[TASK on r²SCAN+rVV10 geometries] HfS2:Nb (space group P-3m1) with Nb substituting 2.08% of Hf, [Nb_Hf] = 3.1×10²⁰ cm⁻³, bulk layered crystal, periodic array of neutral dopants, at the undoped r2SCAN+rVV10 lattice, site symmetry 2/m, no spin-orbit coupling (remark: not checked against measurements; another form is close in energy, and other methods may prefer it; other states lie between the host-like edges): calculated doping-induced band gap change between the host-like band edges = 0.004 eV
[TASK on r²SCAN geometries] Ga-site-doped GaN (P63mc, [B]/([B]+[Ga]) = 6.25%, N_B = 2.7×10²¹ cm⁻³), regularly spaced neutral dopants, constrained to the pristine r2SCAN cell, no SO coupling (remark: the same calculation in HSE06 missed its lab check): calculated doping-induced band gap change between the host-like band edges = -0.173 eV
[LAK on r²SCAN geometries] N-site-doped AlN (P63mc, [Se]/([Se]+[N]) = 2.78%, N_Se = 1.3×10²¹ cm⁻³), supercell with periodic neutral dopants, lattice constants from r2SCAN for the undoped host, m site, no spin-orbit (remark: not checked against measurements; other states lie between the host-like edges): calculated doping-induced band gap change between the host-like band edges = -0.043 eV
[TASK on r²SCAN geometries] rutile GeO2 (P42/mnm) with a 6.25% Nb fraction on the Ge sublattice (2.2×10²¹ cm⁻³), regularly spaced neutral dopants, constrained to the pristine r2SCAN cell, no SO coupling (remark: not checked against measurements; other states lie between the host-like edges): calculated doping-induced band gap change between the host-like band edges = 0.333 eV
[r²SCAN] Ga-site-doped GaP (F-43m) with 7.7×10²⁰ Zn atoms per cm³ (3.12% of that sublattice), regularly spaced neutral dopants, constrained to the pristine r2SCAN cell, no SO coupling (remark: the same calculation in HSE06 missed its lab check): calculated doping-induced band gap change between the host-like band edges = -0.028 eV
[HSE06 on r²SCAN geometries] α-Ga2O3 (R-3c) doped with Sn on 6.25% of the Ga sites (2.6×10²¹ cm⁻³), regularly spaced neutral dopants, constrained to the pristine r2SCAN cell, no SO coupling (remark: this method missed its lab check): calculated doping-induced band gap change between the host-like band edges = -0.355 eV
[r²SCAN] InGaZnO4 (R3m) with Nb on 6.25% of the In sites (7.7×10²⁰ cm⁻³), crystal with Ga and Zn in separate layers, periodic array of neutral dopants, at the undoped r2SCAN lattice, site symmetry 3m, no spin-orbit coupling (remark: the same calculation in HSE06 missed its lab check; another form is close in energy, and other methods may prefer it; its carriers are neither clearly free nor bound): calculated doping-induced band gap change between the host-like band edges = 0.016 eV
[TASK on r²SCAN geometries] Ti-substituted 4H-SiC (P63mc, 6.25% of Si atoms replaced, dopant density 3.0×10²¹ cm⁻³), neutral dopants periodically arranged on quasi-cubic sites (4 C neighbors, symmetry 3m), undoped lattice constants from r2SCAN, SOC omitted (remark: the same calculation in HSE06 missed its lab check; another form is close in energy, and other methods may prefer it; other states lie between the host-like edges): calculated doping-induced band gap change between the host-like band edges = 0.073 eV
[HSE06 on r²SCAN geometries] phosphorus-doped R3m InGaZnO4 with a dopant concentration of 1.4×10²¹ cm⁻³ (11.1% of the gallium sites), host crystal with unmixed Ga and Zn layers at its undoped r2SCAN lattice constants, regularly spaced neutral dopants on sites with mirror symmetry only, without spin-orbit effects (remark: this method missed its lab check; another form is close in energy, and other methods may prefer it): calculated doping-induced band gap change between the host-like band edges = -0.304 eV
[r²SCAN on r²SCAN+rVV10 geometries] Ge-doped 2H-MoTe2 (P63/mmc) with 2.08% of Te sites substituted (5.4×10²⁰ cm⁻³), layered crystal in bulk form, neutral dopant superlattice, r2SCAN+rVV10 cell parameters of the undoped host, SOC excluded (remark: not checked against measurements): calculated doping-induced band gap change between the host-like band edges = 0.022 eV
[TASK on r²SCAN geometries] R3m-structured InGaZnO4 with 7.7×10²⁰ Sc atoms per cubic centimeter in place of 6.25% of its Ga atoms, gallium and zinc occupying different crystal layers, neutral dopant superlattice, r2SCAN cell parameters of the undoped host, SOC excluded (remark: the same calculation in HSE06 missed its lab check): calculated doping-induced band gap change between the host-like band edges = 0.077 eV
[LAK on r²SCAN geometries] 1.56 at.% O-substituted Si (Fd-3m, impurity density 7.7×10²⁰ cm⁻³), ordered neutral dopants, lattice constants fixed at pristine r2SCAN values, dopant site symmetry mm2, SOC neglected (remark: not checked against measurements; other states lie between the host-like edges): calculated doping-induced band gap change between the host-like band edges = 0.082 eV
[TASK on r²SCAN geometries] Sb-substituted cubic SrTiO3 (Pm-3m) ([Sb] = 2.1×10²¹ cm⁻³, 12.5% of Ti sites), regularly spaced neutral dopants, constrained to the pristine r2SCAN cell, no SO coupling (remark: the same calculation in HSE06 missed its lab check; forms that distort the whole host were lower): calculated doping-induced band gap change between the host-like band edges = 0.421 eV
[LAK on r²SCAN geometries] Na-substituted ZnSe (F-43m, Zn-site dopant fraction 6.25%, dopant concentration 1.4×10²¹ cm⁻³), regularly spaced neutral dopants, constrained to the pristine r2SCAN cell, no SO coupling (remark: the same calculation in HSE06 missed its lab check): calculated doping-induced band gap change between the host-like band edges = 0.094 eV
[TASK on r²SCAN geometries] Pmc2₁ MgZnO2 with an Sn-for-Mg substitution level of 3.12% (6.6×10²⁰ cm⁻³), ordered alloy, neutral dopants in a periodic supercell, undoped r2SCAN lattice parameters, without SOC (remark: not checked against measurements; other states lie between the host-like edges): calculated doping-induced band gap change between the host-like band edges = 0.200 eV
[LAK on r²SCAN geometries] InAlP2 in the P-4m2 structure with 3.12% substitution of Al by Mg (3.4×10²⁰ cm⁻³), ordered alloy, neutral dopants in a periodic supercell, undoped r2SCAN lattice parameters, without SOC (remark: the same calculation in HSE06 missed its lab check): calculated doping-induced band gap change between the host-like band edges = -0.014 eV
[LAK on r²SCAN+rVV10 geometries] 2H-MoTe2 (P63/mmc) with I on 2.08% of the Te sites (5.4×10²⁰ cm⁻³), bulk layered crystal, periodic array of neutral dopants, at the undoped r2SCAN+rVV10 lattice, no spin-orbit coupling (remark: the same calculation in HSE06 missed its lab check): calculated doping-induced band gap change between the host-like band edges = -0.022 eV
[LAK on r²SCAN geometries] Se-site-doped ZnSe (F-43m) with 6.9×10²⁰ Br atoms per cm³ (3.12% of that sublattice), regularly spaced neutral dopants, constrained to the pristine r2SCAN cell, no SO coupling (remark: the same calculation in HSE06 missed its lab check): calculated doping-induced band gap change between the host-like band edges = -0.008 eV